Relaxed structures from a DFT study of interstitial H in amorphous In-Ga-Sn oxide (In:Ga:Sn = 4:1:1)

They can include metastable forms and reference structures, such as a clean host or a free molecule. Learned potentials proposed many of the starting structures, and made any amorphous part.

A periodic cell (Ga10HIn40O95Sn10, charge -1), relaxed in r2SCAN:
156
Lattice="12.5734 0 0 0 12.5734 0 0 0 12.5734" pbc="T T T"
Sn 8.529 9.182 0.227
In 11.212 0.469 0.286
O 0.68 1.299 0.287
Ga 5.191 1.472 0.293
O 6.822 2.294 0.33
Sn 12.192 10.013 0.297
O 1.592 10.54 0.313
O 3.784 4.559 0.352
In 4.491 6.581 0.428
O 2.574 7.582 0.385
O 4.862 9.23 0.434
In 0.079 3.386 0.522
O 9.289 7.174 0.736
Ga 5.588 10.949 0.916
O 8.786 4.356 0.952
O 11.572 5.412 1.003
In 1.087 6.278 1.015
O 12.173 8.135 1.02
O 6.425 6.221 1.088
In 2.117 12.49 1.09
O 10.802 2.35 1.156
O 3.793 1.748 1.413
In 2.926 9.388 1.606
O 11.648 11.498 1.608
O 3.814 11.389 1.759
O 1.374 4.208 1.853
O 8.929 9.8 1.992
In 7.245 3.21 2.096
Sn 9.863 5.697 2.179
In 3.594 3.837 2.426
O 4.141 6.316 2.468
O 6.256 11.251 2.624
O 9.224 0.178 2.941
O 1.194 9.688 2.854
O 2.032 0.336 3.135
O 5.722 4.213 3.108
O 1.117 6.709 3.075
In 4.193 0.468 3.229
In 10.323 2.167 3.155
Sn 6.208 6.278 3.156
O 6.819 8.229 3.223
O 6.251 1.425 3.344
In 12.214 8.28 3.348
O 8.173 5.645 3.405
O 10.346 7.2 3.381
O 10.879 4.378 3.469
O 8.508 2.868 3.63
Sn 8.809 8.741 3.62
In 10.862 11.518 3.629
O 3.631 8.854 3.674
In 0.446 4.782 3.835
Sn 7.481 12.461 3.875
O 10.676 9.575 4.017
O 3.838 2.427 4.096
Sn 3.135 6.853 4.15
O 11.455 0.864 4.205
O 2.634 4.851 4.158
In 5.615 9.807 4.207
Ga 1.698 9.949 4.633
O 7.831 10.556 4.559
In 0.89 0.728 4.809
O 5.019 11.902 4.831
O 0.702 2.938 4.937
O 5.122 6.588 4.862
In 9.052 4.367 4.988
O 0.3 11.214 5.018
In 5.73 2.86 5.053
O 0.868 8.311 5.16
O 8.53 8.21 5.513
H 11.395 8.078 5.649
O 8.072 0.727 5.683
In 2.631 3.312 5.677
O 10.392 2.987 5.906
O 7.223 4.004 5.909
O 0.177 5.53 5.879
O 2.797 10.65 5.909
O 10.285 11.427 6.099
O 2.583 1.028 6.183
O 2.851 6.891 6.172
O 5.843 9.173 6.222
In 10.155 0.954 6.258
Ga 4.141 12.535 6.33
O 4.388 3.93 6.458
Sn 10.093 7.402 6.472
In 8.589 10.264 6.509
In 12.135 3.677 6.725
O 9.406 5.562 6.7
O 12.347 0.784 6.838
O 5.42 1.372 6.78
In 4.808 7.391 6.815
Sn 0.975 7.127 6.9
In 12.225 11.186 7.012
O 7.174 11.31 7.617
In 7.315 0.905 7.748
O 1.435 3.343 7.729
In 7.359 4.932 7.71
Ga 2.546 10.127 7.658
O 9.487 8.804 7.841
O 0.894 9.017 7.75
O 11.598 6.922 7.941
O 4.205 11.636 7.944
O 3.882 8.915 8.038
Sn 5.581 10.146 8.005
In 1.488 1.105 8.057
O 5.581 5.973 8.108
O 9.416 1.184 8.236
In 4.566 2.945 8.213
O 1.507 11.478 8.511
O 6.653 3.089 8.638
O 11.526 4.045 8.801
O 1.579 6.432 8.83
O 11.35 10.673 8.788
O 3.302 1.535 9.042
O 8.282 6.189 9.065
O 6.27 8.579 9.092
In 11.763 8.695 9.107
In 10.261 5.659 9.243
In 1.023 4.526 9.542
In 8.291 8.335 9.525
O 0.119 1.314 9.677
In 10.618 2.038 9.746
O 3.817 4.412 9.719
O 6.72 0.636 9.934
Ga 5.172 5.697 9.855
O 8.431 10.495 10.04
O 5.465 10.871 10.069
In 4.413 0.165 10.154
O 10.339 7.671 10.239
In 10.299 11.273 10.41
O 2.98 9.412 10.482
In 1.479 10.842 10.601
In 6.922 2.737 10.734
O 8.94 3.018 10.682
In 2.006 7.577 10.681
Ga 7.095 11.55 10.772
O 4.316 6.963 10.897
O 0.297 8.947 10.912
In 5.024 8.981 10.879
O 6.413 4.892 10.98
Ga 1.263 1.436 11.068
O 9.963 0.549 11.224
O 4.759 2.23 11.193
O 1.744 3.256 11.175
O 2.518 0.074 11.272
O 9.828 5.411 11.326
O 11.53 3.207 11.401
Ga 3.572 3.631 11.381
O 0.648 6.037 11.437
O 7.467 8.041 11.512
O 12.204 11.557 11.47
O 10.295 9.78 12.05
Ga 9.881 3.685 12.119
In 7.837 5.992 12.092
In 11.132 6.977 12.059
O 5.312 12.351 12.229
O 7.253 10.738 12.462

A periodic cell (Ga10HIn40O95Sn10, charge -1), relaxed in HSE06:
156
Lattice="12.5734 0 0 0 12.5734 0 0 0 12.5734" pbc="T T T"
In 11.286 0.572 0.246
Sn 12.209 10.025 0.247
O 0.754 1.359 0.254
Ga 5.188 1.499 0.288
O 6.817 2.319 0.303
O 3.81 4.559 0.307
Sn 8.55 9.212 0.251
In 4.474 6.587 0.428
O 4.846 9.293 0.384
O 1.585 10.566 0.38
O 2.601 7.611 0.46
In 0.043 3.42 0.624
O 9.285 7.185 0.705
O 8.817 4.347 0.949
Ga 5.585 10.962 0.913
O 11.554 5.436 1.014
O 6.42 6.293 1.075
In 1.062 6.366 1.08
O 12.175 8.192 1.053
In 2.121 12.518 1.075
O 3.801 1.783 1.41
O 11.009 2.272 1.413
O 11.595 11.513 1.512
In 2.917 9.432 1.655
O 1.385 4.302 1.847
O 3.807 11.443 1.77
O 8.987 9.838 2.018
In 7.302 3.091 2.104
Sn 9.866 5.716 2.172
In 3.619 3.876 2.395
O 4.155 6.152 2.448
O 6.241 11.168 2.639
O 9.007 0.258 2.878
O 1.219 9.663 3.014
O 1.982 0.395 3.102
O 5.812 4.193 3.079
Sn 6.248 6.251 3.132
In 4.127 0.505 3.237
O 1.124 6.77 3.161
O 10.304 7.343 3.204
O 6.86 8.205 3.231
O 6.223 1.437 3.333
In 10.494 11.486 3.28
In 10.447 2.254 3.364
O 8.217 5.693 3.428
In 12.158 8.35 3.397
O 10.912 4.502 3.515
O 3.785 8.717 3.502
O 8.578 2.921 3.621
Sn 8.8 8.75 3.644
In 0.469 4.83 3.881
Sn 7.356 12.443 3.914
O 3.85 2.462 4.064
Sn 3.193 6.809 4.095
O 10.628 9.676 4.126
O 11.324 0.633 4.221
O 2.629 4.836 4.165
In 5.588 9.757 4.192
O 7.843 10.562 4.573
In 0.803 0.674 4.764
O 0.671 2.874 4.844
O 5.143 6.556 4.834
Ga 1.551 9.876 4.821
O 5.027 11.941 4.807
In 5.714 2.92 5.028
In 9.007 4.398 5.009
H 11.148 7.064 5.268
O 0.521 8.35 5.343
O 0.424 11.259 5.299
O 8.535 8.214 5.537
In 2.6 3.25 5.623
O 8.014 0.722 5.679
O 10.42 2.933 5.721
O 7.19 4.028 5.923
O 2.929 10.29 5.882
O 0.318 5.378 5.98
O 2.588 0.964 6.13
O 2.816 7.027 6.075
In 10.077 0.926 6.222
O 5.841 9.159 6.207
Ga 4.218 0.021 6.339
O 4.331 3.908 6.431
O 10.221 11.453 6.38
Sn 10.043 7.334 6.492
In 8.582 10.24 6.523
In 12.143 3.502 6.695
O 5.453 1.408 6.782
O 9.344 5.484 6.788
In 4.78 7.403 6.779
O 12.309 0.937 6.861
Sn 0.963 7.08 6.915
In 12.155 11.33 7.137
O 7.162 11.305 7.604
O 1.472 3.255 7.657
In 7.358 4.953 7.74
Ga 2.577 10.048 7.659
In 7.319 0.897 7.759
O 9.541 8.784 7.824
O 11.594 6.953 7.882
O 1.03 8.879 7.92
O 4.208 11.594 7.875
In 1.541 1.064 8.024
Sn 5.593 10.132 7.993
O 5.59 6.024 8.093
O 3.952 8.877 8.119
O 9.391 1.315 8.191
In 4.58 2.967 8.187
O 1.524 11.46 8.462
O 6.636 3.131 8.649
O 11.548 4.028 8.79
O 1.563 6.358 8.853
O 11.435 10.662 8.902
O 3.357 1.513 8.989
O 8.309 6.234 9.072
O 6.328 8.642 9.14
In 11.816 8.682 9.107
In 10.282 5.668 9.22
In 1.093 4.435 9.398
In 8.339 8.36 9.539
O 0.147 1.352 9.645
In 10.62 2.045 9.735
O 3.859 4.424 9.682
Ga 5.18 5.738 9.842
O 6.732 0.647 9.931
O 8.455 10.532 10.022
O 5.447 10.907 10.059
In 4.433 0.192 10.171
O 10.403 7.667 10.222
O 2.932 9.409 10.493
In 10.31 11.273 10.457
O 8.931 3.045 10.634
In 1.468 10.864 10.563
In 6.916 2.766 10.722
In 1.974 7.582 10.705
In 4.971 9.014 10.847
Ga 7.092 11.544 10.764
O 4.309 6.981 10.901
Ga 1.285 1.47 11.039
O 6.436 4.939 10.961
O 0.294 8.998 10.95
O 1.76 3.29 11.072
O 2.518 0.078 11.222
O 10.009 0.57 11.21
O 4.756 2.242 11.183
Ga 3.579 3.656 11.34
O 9.839 5.453 11.293
O 11.463 3.096 11.534
O 0.618 6.163 11.54
O 7.532 8.085 11.519
O 12.241 11.599 11.471
O 10.3 9.783 12.048
Ga 9.835 3.765 12.052
In 7.83 6.048 12.085
In 11.15 7.001 12.068
O 5.325 12.376 12.242
O 7.28 10.762 12.468

A periodic cell (Ga10HIn40O95Sn10, charge -1), relaxed in r2SCAN:
156
Lattice="12.5734 0 0 0 12.5734 0 0 0 12.5734" pbc="T T T"
Sn 8.526 9.177 0.207
Ga 5.147 1.479 0.316
O 6.77 2.318 0.321
Sn 12.209 9.954 0.274
In 11.245 0.454 0.364
O 0.7 1.26 0.368
O 3.82 4.439 0.371
In 4.486 6.455 0.392
O 2.58 7.509 0.431
O 4.92 9.245 0.372
O 1.601 10.484 0.401
In 0.151 3.404 0.544
O 9.29 7.204 0.734
O 8.792 4.425 0.943
Ga 5.64 10.946 0.869
O 10.759 2.432 1.044
O 11.524 5.407 1.039
O 6.423 6.217 1.108
O 12.159 8.121 1.08
In 2.191 12.443 1.065
In 0.994 6.349 1.155
O 3.715 1.649 1.47
In 3.019 9.354 1.52
O 11.639 11.411 1.579
O 3.869 11.374 1.735
In 7.285 3.309 2.007
O 1.366 4.248 1.956
O 8.813 9.842 1.977
Sn 9.862 5.756 2.197
O 4.12 6.206 2.438
In 3.625 3.874 2.515
O 6.298 11.207 2.601
O 9.355 0.239 3.147
O 5.763 4.187 3.116
O 1.268 9.572 3.053
In 4.286 0.418 3.218
O 6.316 1.328 3.186
In 10.401 2.276 3.182
Sn 6.184 6.256 3.188
O 1.061 6.773 3.229
O 6.863 8.168 3.323
O 8.162 5.638 3.395
O 10.312 7.269 3.402
O 3.873 8.827 3.391
O 2.152 12.438 3.39
O 11.937 0.991 3.478
O 10.886 4.447 3.493
O 8.498 2.871 3.573
In 12.19 8.354 3.583
Sn 8.831 8.79 3.608
In 11.048 11.635 3.629
Sn 7.529 12.38 3.816
In 0.475 4.779 3.952
Sn 3.113 6.979 4.019
O 10.646 9.711 4
O 3.952 2.429 4.183
O 2.677 4.933 4.248
In 5.641 9.77 4.204
Ga 1.847 10.733 4.312
O 7.829 10.532 4.606
In 0.926 0.942 4.841
O 5.06 11.892 4.838
In 6.027 2.531 4.945
O 4.982 6.548 4.882
In 9.014 4.378 4.951
O 0.929 3.011 5.076
O 0.236 11.39 5.071
O 8.718 8.246 5.521
O 7.846 0.862 5.623
O 10.446 2.871 5.623
O 2.391 7.778 5.688
O 12.033 7.918 5.671
In 2.895 3.56 5.853
O 7.134 4.011 5.856
O 2.825 10.74 5.852
O 0.12 5.35 5.981
O 10.241 11.578 6.107
O 2.527 0.974 6.248
O 5.721 9.083 6.2
In 9.89 1.031 6.322
Ga 4.06 12.476 6.31
Sn 10.263 7.357 6.403
In 8.67 10.229 6.537
O 9.368 5.569 6.615
O 5.357 1.409 6.712
O 12.236 0.986 6.828
In 12.122 3.476 6.784
In 4.486 7.35 6.792
Sn 0.966 6.91 6.975
O 2.838 5.805 7.13
In 12.156 11.393 7.068
Ga 2.392 9.974 7.483
O 7.182 11.256 7.568
In 7.283 4.95 7.658
In 7.14 0.851 7.789
O 0.927 8.811 7.808
O 9.624 8.784 7.817
H 2.849 5.453 8.034
O 5.492 5.95 8.045
O 11.487 6.793 7.97
O 3.8 8.938 8.045
Sn 5.548 10.107 7.952
O 4.321 11.701 7.952
In 1.484 1.159 8.107
In 4.417 3.008 8.056
O 1.231 3.324 8.057
O 9.239 1.227 8.268
O 1.477 11.417 8.388
O 6.532 3.107 8.617
O 11.191 3.883 8.733
O 11.393 10.661 8.806
O 8.189 6.199 9.022
O 3.302 1.53 9.078
O 1.231 6.315 9.095
O 6.261 8.575 9.065
In 11.733 8.632 9.06
In 10.139 5.633 9.218
In 8.295 8.344 9.476
O 0.065 1.205 9.734
O 3.824 4.42 9.719
In 10.544 2.01 9.769
In 0.602 4.397 9.826
Ga 5.193 5.675 9.829
O 6.705 0.62 9.931
O 8.472 10.5 9.973
In 4.418 0.152 10.145
O 5.461 10.843 10.068
O 10.297 7.669 10.242
In 10.342 11.241 10.449
In 1.458 10.78 10.513
O 2.926 9.327 10.557
In 6.886 2.751 10.718
Ga 7.107 11.512 10.713
O 8.934 2.958 10.802
In 1.935 7.494 10.755
In 4.998 8.948 10.842
O 4.319 6.926 10.892
O 0.243 8.901 10.928
O 6.424 4.9 10.986
Ga 1.24 1.357 11.107
O 4.737 2.199 11.209
O 10.028 0.524 11.265
O 1.737 3.168 11.285
O 11.664 3.364 11.327
Ga 3.549 3.599 11.342
O 9.817 5.397 11.313
O 2.493 12.562 11.266
O 7.48 8.042 11.481
O 12.26 11.519 11.482
O 0.586 5.993 11.63
In 7.84 6.004 12.098
In 11.127 6.966 12.051
O 10.296 9.768 12.055
Ga 9.945 3.689 12.163
O 5.302 12.364 12.237
O 7.305 10.777 12.42

A periodic cell (Ga10HIn40O95Sn10, charge -1), relaxed in HSE06:
156
Lattice="12.5734 0 0 0 12.5734 0 0 0 12.5734" pbc="T T T"
Sn 8.536 9.182 0.194
In 11.276 0.461 0.315
Ga 5.154 1.488 0.322
O 6.765 2.341 0.327
Sn 12.213 9.958 0.265
O 0.722 1.263 0.357
O 3.829 4.436 0.372
In 4.469 6.451 0.396
O 2.577 7.51 0.446
O 4.893 9.276 0.351
O 1.597 10.49 0.424
In 0.16 3.411 0.538
O 9.295 7.202 0.743
Ga 5.637 10.95 0.869
O 10.784 2.421 1.028
O 8.801 4.425 0.953
O 11.509 5.41 1.041
O 6.408 6.27 1.106
O 12.157 8.132 1.057
In 2.197 12.444 1.066
In 0.978 6.366 1.166
O 3.73 1.649 1.483
In 3.018 9.36 1.526
O 11.633 11.431 1.545
O 3.861 11.386 1.743
O 1.355 4.259 1.948
In 7.298 3.307 2.014
O 8.777 9.822 1.97
Sn 9.867 5.758 2.203
O 4.119 6.199 2.439
In 3.658 3.886 2.518
O 6.293 11.194 2.605
O 9.355 0.232 3.15
O 5.779 4.208 3.075
O 1.26 9.567 3.08
In 4.278 0.423 3.224
O 6.327 1.308 3.202
In 10.415 2.282 3.15
Sn 6.188 6.26 3.178
O 1.056 6.765 3.233
O 8.167 5.629 3.385
O 10.311 7.282 3.386
O 6.877 8.155 3.358
O 3.883 8.807 3.373
O 2.138 12.45 3.396
O 11.923 0.998 3.504
O 10.899 4.443 3.488
O 8.525 2.866 3.557
In 12.192 8.35 3.615
Sn 8.843 8.793 3.601
In 11.056 11.643 3.591
Sn 7.539 12.361 3.796
In 0.492 4.771 3.957
Sn 3.119 6.971 4.012
O 10.655 9.727 3.958
O 4.002 2.435 4.184
O 2.688 4.92 4.238
In 5.643 9.76 4.202
Ga 1.82 10.753 4.321
O 7.827 10.537 4.605
O 5.019 11.883 4.831
In 0.913 0.945 4.856
In 9.016 4.368 4.939
O 4.98 6.552 4.872
In 6.064 2.461 4.985
O 0.947 3.009 5.082
O 0.212 11.407 5.081
O 8.755 8.285 5.512
O 7.827 0.85 5.608
O 10.449 2.876 5.643
O 2.381 7.746 5.671
O 12.011 7.897 5.68
In 2.933 3.533 5.824
O 7.148 3.975 5.857
O 2.792 10.728 5.858
O 0.146 5.34 5.987
O 10.223 11.599 6.138
O 5.705 9.084 6.197
O 2.521 0.959 6.252
In 9.86 1.046 6.306
Ga 4.047 12.457 6.315
Sn 10.247 7.359 6.42
In 8.674 10.235 6.533
O 9.354 5.586 6.563
O 5.369 1.384 6.739
O 12.245 0.992 6.84
In 12.125 3.481 6.787
In 4.479 7.347 6.785
Sn 0.968 6.895 6.979
In 12.137 11.427 7.077
O 2.837 5.858 7.176
Ga 2.378 9.957 7.483
In 7.271 4.946 7.642
O 7.182 11.235 7.572
In 7.136 0.816 7.803
O 0.934 8.77 7.817
O 9.596 8.777 7.821
Sn 5.541 10.098 7.946
O 4.324 11.681 7.945
O 11.47 6.788 7.97
O 3.802 8.936 8.031
In 1.486 1.17 8.108
In 4.407 3.01 8.056
O 1.195 3.313 8.081
H 2.852 5.479 8.065
O 5.513 5.98 8.051
O 9.22 1.247 8.248
O 1.461 11.398 8.387
O 6.511 3.131 8.63
O 11.166 3.887 8.737
O 11.382 10.637 8.789
O 8.209 6.205 8.967
O 3.307 1.521 9.076
O 1.197 6.288 9.123
O 6.258 8.606 9.094
In 11.738 8.619 9.057
In 10.139 5.642 9.232
In 8.29 8.339 9.476
O 0.075 1.217 9.739
O 3.854 4.421 9.725
In 10.532 2.016 9.754
In 0.581 4.379 9.829
Ga 5.213 5.683 9.833
O 6.703 0.615 9.934
O 8.475 10.499 9.986
O 5.439 10.855 10.076
In 4.426 0.164 10.158
O 10.314 7.665 10.248
In 10.35 11.22 10.439
O 2.893 9.302 10.543
In 1.458 10.779 10.501
In 6.89 2.767 10.718
Ga 7.096 11.496 10.711
O 8.939 2.932 10.826
In 1.896 7.487 10.766
In 4.949 8.962 10.832
O 4.341 6.927 10.905
O 0.24 8.919 10.915
O 6.457 4.914 10.981
Ga 1.264 1.362 11.097
O 10.071 0.513 11.224
O 4.742 2.202 11.216
O 1.748 3.174 11.276
O 11.675 3.389 11.33
Ga 3.559 3.606 11.341
O 9.796 5.399 11.312
O 2.497 12.552 11.257
O 7.531 8.033 11.477
O 12.272 11.507 11.469
O 0.571 6.015 11.66
In 7.838 6.014 12.129
In 11.114 6.958 12.063
O 10.299 9.784 12.061
Ga 9.949 3.7 12.162
O 5.31 12.375 12.251
O 7.299 10.763 12.415
